- MgZnTeSe (space group R3m, no. 160): Boltzmann equation in r²SCAN+rVV10 relative coherence contribution to the lattice thermal conductivity at room temperature (BTE, r2SCAN) 0.49 %, max-to-min anisotropy ratio of the phonon thermal conductivity at room temperature from r²SCAN BTE calculations 1.36, worst-direction phonon thermal conductivity kph at room temperature (Boltzmann transport, r2SCAN) 11.01 W/mK, ⟨Γ/ω⟩ (phonon BTE, r2SCAN, 300 K) 0.87 %, directionally averaged lattice thermal conductivity κL at room temperature from the r2SCAN phonon BTE 13.66 W/mK
- Na₄PbO₄ (space group P1̄, no. 2): Boltzmann equation in r²SCAN relative coherence contribution to the lattice thermal conductivity at room temperature (BTE, r2SCAN) 16.01 %, max-to-min anisotropy ratio of the phonon thermal conductivity at room temperature from r²SCAN BTE calculations 1.27, lowest directional κL at room temperature (r2SCAN) 2.19 W/mK, ⟨Γ/ω⟩ (phonon BTE, r2SCAN, 300 K) 3.54 %, directionally averaged lattice thermal conductivity κL at room temperature from the r2SCAN phonon BTE 2.43 W/mK